Calculated properties

| compound | symmetry | case | theory | remark | result | experiment |
|---|---|---|---|---|---|---|
| C₆H₁₆I₂N₂Pd | C2/c, no. 15 | - | r²SCAN | - | calculated minimum vertical band gap 1.918 eV | - |
| chalcopyrite cadmium silicon arsenide | - | - | PET-MAD-S 1.6 (machine-learned potential) | - | V/N 24.0 Å³ per atom | - |
| TiVWCo₉ | R3m, no. 160 | -1.2% biaxial strain in the (11-20) plane | r²SCAN | - | calculated electronic band gap 0.00 eV | - |
| C14H16N2S6 | P-1 | at 4 GPa | r²SCAN+D3(BJ) | doubtful | harmonic mean of the directional hole effective masses 1.258 m0 | - |
| C₇H₁₀O₅ | P2₁, no. 4 | - | r²SCAN+D3(BJ) | without LO-TO splitting | maximum zone-center phonon frequency (no LO-TO splitting) 3330 cm-1 | - |
| UCoP2 | P4/nmm | - | GGA-PBEsol | doubtful | lattice constant c 9.081 angstrom | - |
| W₁₁Ru | Immm, no. 71 | - | PET-OMAD-S (machine-learned potential) | - | modulus of rigidity (Hill average) 113.7 GPa; isotropic Young's modulus in the Voigt–Reuss–Hill (VRH) scheme 302.4 GPa; Poisson's ratio (Hill) 0.330; longitudinal wave velocity of the polycrystalline aggregate 4.872 km/s; polycrystalline transverse sound velocity 2.452 km/s; θD from elastic constants 328.0 K | - |
| Y3ScGa2Se6 | Cm | - | r²SCAN+SOC | - | near-Fermi-level density of states (DOS, window half-width ≈ 0.4 eV) 0.466 states/eV per atom | - |
| CdHgZn₂Te₄ | Pm, no. 6 | +2.4% biaxial strain in the (001) plane | HSE | - | a-axis lattice constant 7.572 angstrom; lattice parameter b 4.586 angstrom; lattice constant c 7.601 angstrom; ρ_calc 6.003 g cm⁻³; ⟨dNN⟩ 2.734 angstrom; shortest Te–neighbor distance in the first coordination shell 2.702 angstrom | - |
| Zr2ScRh3 | Immm | - | RPA@r²SCAN | - | enthalpy of formation -0.84 eV per atom | - |
| GdZrSb | I4/mmm | at 4 GPa | PBEsol+SOC | - | total magnetic moment per atom 2.47 Bohr magnetons per atom | - |
| V5Al | C2/m | on the lattice of Cr5Al | SCAN | - | near-Fermi-level density of states (DOS, window half-width ≈ 0.2 eV) 1.243 states/eV per atom | - |
| Pb5SnTe6 | C2/m | - | WC | - | enthalpy of formation -0.37 eV per atom | - |
| RhSi4O10 | P4/ncc | - | r²SCAN+D3(BJ) | - | enthalpy of formation -2.40 eV per atom | - |
| TaW₂N₃ | R32, no. 155 | - | TM | - | near-Fermi-level density of states (DOS, window half-width ≈ 0.2 eV) 0.468 states/eV per atom | - |
| BaCo₂Ge | P6₃/mmc, no. 194 | at 3 GPa | GGA-PBEsol | - | a-axis lattice constant 4.074 angstrom; lattice constant c 10.75 angstrom; ρ_calc 7.047 g cm⁻³; ⟨dNN⟩ 2.497 angstrom; shortest Co–neighbor distance in the first coordination shell 2.362 angstrom; maximum distance from Co to its first-shell neighbors 2.391 angstrom | - |
| V₃Ir₂ | P4/mmm, no. 123 | - | GGA-PBEsol | - | V/N 13.3 Å³ per atom | - |
| Ba₂WGaO₆ | Fm-3m, no. 225 | - | GGA-PBEsol | - | near-Fermi-level density of states (DOS, window half-width ≈ 0.2 eV) 0.619 states/eV per atom; modulus of rigidity (Hill average) 86.46 GPa; isotropic Young's modulus in the Voigt–Reuss–Hill (VRH) scheme 222.4 GPa; single-crystal elastic constant C11 265.4 GPa; single-crystal elastic constant C12 127.3 GPa; single-crystal elastic constant C44 100.5 GPa | - |
| Zr₃Te₂ | I4/mmm, no. 139 | - | r²SCAN+D3(BJ) | - | V/N 25.4 Å³ per atom | - |
| SrMg3PbN4 | P1 | P1 order with 46% unlike pairs | B1WC | doubtful: it includes the strain energy of another functional's geometry | E − E(Cm order, 46% unlike pairs) 8.321 meV/atom | - |
| LaNa2BiS4 | P-1 | - | r²SCAN | - | V/N 24.6 Å³ per atom | - |
| Ta3W2Ru | Cmmm | - | PET-OMat-S (machine-learned potential) | - | lowest ω_opt(Γ) (< 0 if imaginary) 108.4 cm-1 | - |
| KHgN₃O₆ | R3, no. 146 | - | rSCAN | doubtful | harmonic mean of the directional hole effective masses 1.360 m0 | - |
| dimanganese boride (Mn₂B) | I4/mcm, no. 140 | +3% uniaxial strain along [100] | GGA-PBEsol | - | calculated electronic band gap 0.00 eV | unstrained Mn2B (phase not stated): band gap 0 eV (a metal, no gap) |
| Fe₃Co₃Pd₄ | P3m1, no. 156 | - | r²SCAN | - | total magnetic moment per atom 1.58 Bohr magnetons per atom | - |
| dolomite CaMgC₂O₆ | - | - | TASK | - | average electron effective mass 3.04 m0 | - |
| ZrNb2MoB4 | R-3m | - | r²SCAN | - | calculated electronic band gap 0.00 eV | - |
| CaAl₂Te₄ | I422, no. 97 | - | HSE | - | a-axis lattice constant 8.141 angstrom; lattice constant c 6.674 angstrom; ρ_calc 4.538 g cm⁻³; ⟨dNN⟩ 2.741 angstrom | - |
| InGaPAs | Cm | - | HSE06@PBE | - | calculated minimum vertical band gap 0.801 eV | - |
| Cd₂Ga₂Sn₃ | P-1, no. 2 | - | HSE12 | - | calculated electronic band gap 0.00 eV | - |
| In₂Sb₂S₃Te₃ | P2/m, no. 10 | +3.6% shear strain between [100] and [010] | DFT-LDA | - | near-Fermi-level density of states (DOS, window half-width ≈ 0.2 eV) 0.240 states/eV per atom | - |
| BaAgPb₆ | P4/mmm, no. 123 | - | PET-MAD-S 1.6 (machine-learned potential) | - | modulus of rigidity (Hill average) 4.05 GPa; isotropic Young's modulus in the Voigt–Reuss–Hill (VRH) scheme 11.73 GPa; single-crystal elastic constant C11 44.79 GPa; single-crystal elastic constant C12 38.68 GPa; single-crystal elastic constant C13 31.49 GPa; single-crystal elastic constant C33 56.46 GPa | - |